First-principles data

Within DFT (r2SCAN), RuNbP (space group F4̄3m) is found to have a formation energy of -0.7 eV/atom.

PtRuTi₄Si₄ (space group C2/m) was studied in TM, where its formation energy equals -0.9 eV/atom.

Within hybrid DFT (HSE06), PbCdTeO₆ (space group P312) is found to have a formation energy of -0.9 eV/atom.

Ti3C2 (space group R3m) was studied in DFT (PBEsol), where its formation energy equals -0.8 eV/atom.

Ce3AlN (space group Pm-3m) was studied in hybrid DFT (HSE06) (remark: doubtful), where its formation energy equals -1.3 eV/atom.

Within rMS-RPBEl, CuAu2Zn (space group P4/mmm) is found to have a formation energy of -0.2 eV/atom.

Fe₄Ra₂AsP₃ (space group Amm2) was studied in DFT (LDA), where its formation energy equals -0.8 eV/atom.

ZnCd₂MgO₄ (space group Pm) was studied in MACE-MPA-0 (machine-learned potential), where its formation energy equals -1.6 eV/atom.